With MN15-L, we obtain for a substitutional Cl impurity at the O site (site 1 of 2) in ferroelectric caesium dihydrogen arsenate (1 of 16 replaced) a net spin moment of the cell of 1 μB and a largest spin moment on one atom of 0.319 μB. With rVV10, we obtain for O substituting for F (site 3 of 3) in VB2F8 in C2/m (12.5% O) a net spin moment of the cell of 2 μB and a largest spin moment on one atom of 1.541 μB. Calculations on a substitutional Si impurity at the O site in cubic inverse perovskite Ca₃GeO (1 of 8 replaced) with r2SCAN+D3(BJ) (remark: doubtful: the moment doesn't fit the electron count, so bands are partly filled on this k-mesh) yield a net spin moment of the cell of 1.229 μB and a largest spin moment on one atom of 0.310 μB. Calculations on a substitutional Mg impurity at the Si site in HP3-silicon(IV) sulfide (1 of 8 replaced) with mBJ yield a net spin moment of the cell of 2 μB and a largest spin moment on one atom of 0.311 μB. Calculations on a neutral Cl monovacancy in cubic AgFr₂SbCl₆ in #225 (30-atom host supercell) with GGA-PBEsol yield a net spin moment of the cell of 1 μB and a largest spin moment on one atom of 0.330 μB. With TASK, we obtain for neutral antisite Pt on the Sb sublattice in tetragonal PtFeHf₂Sb₂ in #122 (24-atom host supercell) a net spin moment of the cell of 3.024 μB and a largest spin moment on one atom of 2.259 μB. Calculations on a neutral Br monovacancy (3-fold site) in monoclinic Sc₂Br₂Cl in #12 (30-atom host supercell) with r2SCAN+D3(BJ) yield a net spin moment of the cell of 1 μB and a largest spin moment on one atom of 0.174 μB. Calculations on a neutral interstitial H atom in tetragonal ReSSe in #119 (24-atom host supercell) with TPSS (remark: doubtful) yield a net spin moment of the cell of 0.000 μB and a largest spin moment on one atom of 0.000 μB. With WC, we obtain for a neutral La monovacancy in trigonal lanthanum yttriate (LaYO₃) in #156 (30-atom host supercell) a net spin moment of the cell of 3 μB and a largest spin moment on one atom of 0.279 μB. Calculations on a substitutional Ge impurity at the S site in chalcopyrite copper aluminium disulphide in #122 (1 of 16 replaced) with r2SCAN+D3(BJ) (remark: doubtful) yield a net spin moment of the cell of 0.222 μB and a largest spin moment on one atom of 0.051 μB. With HSE, we obtain for S substituting for Br in Sr3AsClBr2 in P4/mmm (1 in 8) (remark: doubtful) a net spin moment of the cell of 0.250 μB and a largest spin moment on one atom of 0.025 μB. Calculations on a substitutional S impurity at the Sb site in trigonal U₂SbN₂ in #164 (1 of 6 replaced) with HSE yield a net spin moment of the cell of 19.44 μB and a largest spin moment on one atom of 1.409 μB. Calculations on a substitutional Ni impurity at the Co site (site 1 of 2) in monoclinic Co₃C₂Se₂O₁₀ in #12 (1 of 6 replaced) with GGA-PBEsol (remark: doubtful: the moment doesn't fit the electron count, so bands are partly filled on this k-mesh) yield a net spin moment of the cell of 16.5 μB and a largest spin moment on one atom of 2.534 μB. With DFT-LDA, we obtain for Hg substituting for Al in SrGaAlS4 in P4/nbm (1 in 4) (remark: doubtful) a net spin moment of the cell of 0.000 μB and a largest spin moment on one atom of 0.000 μB. Calculations on a neutral Mg monovacancy (site 1 of 2) in rhombohedral SnHfMg₂O₆ in #146 (40-atom host supercell) with optB88-vdW yield a net spin moment of the cell of 2 μB and a largest spin moment on one atom of 0.229 μB. With HSE, we obtain for a substitutional Fe impurity at the Zr site in tetragonal zirconium monosulfide (ZrS) in #129 (1 of 16 replaced) (remark: doubtful) a net spin moment of the cell of 2.938 μB. Calculations on a neutral Au monovacancy in orthorhombic CoAuNa₄O₅ in #63 (44-atom host supercell) with optB88-vdW yield a net spin moment of the cell of 15 μB and a largest spin moment on one atom of 2.775 μB. With GGA-PBEsol, we obtain for a substitutional P impurity at the O site (next to 1 In and 2 Ta) in monoclinic indium orthotantalate (x_P = 3.12%) a net spin moment of the cell of 1 μB and a largest spin moment on one atom of 0.388 μB. Calculations on Mn substituting for Ni in MgNi2 in Fd-3m (1 in 16) with TM (remark: doubtful) yield a net spin moment of the cell of 3.65 μB. Calculations on a substitutional Re impurity at the Si site in β-lutetium disilicate (1 of 6 replaced) with GGA-PBEsol yield a net spin moment of the cell of 1 μB. With r2SCAN+rVV10, we obtain for a substitutional Zn impurity at the Fe site in rhombohedral FeLa₂LiO₆ in #148 (1 of 4 replaced) (remark: not the ground state) a net spin moment of the cell of 12 μB and a largest spin moment on one atom of 2.434 μB. Calculations on a substitutional Ti impurity at the Bi site in rhombohedral BiTaNa₂O₆ in #146 (1 of 4 replaced) with r2SCAN+rVV10 yield a net spin moment of the cell of 1 μB and a largest spin moment on one atom of 0.117 μB. With r2SCAN+rVV10, we obtain for a neutral Ge monovacancy in monoclinic HfGe₂SiO₈ in #12 (24-atom host supercell) a net spin moment of the cell of 4 μB and a largest spin moment on one atom of 0.716 μB. With AM05, we obtain for a substitutional Ru impurity at the Zn site in wurtzite zinc monoselenide (1 of 18 replaced) (remark: doubtful: a missing or small moment may come from starting with too little spin, or none) a net spin moment of the cell of 1.999 μB and a largest spin moment on one atom of 1.264 μB.